Calculated properties

[HLE16] MgSnGe₂O₆ (space group R3), bismuth replacing germanium (site 2 of 2), 1/8 substitution: largest spin moment on one atom = 0.103 μB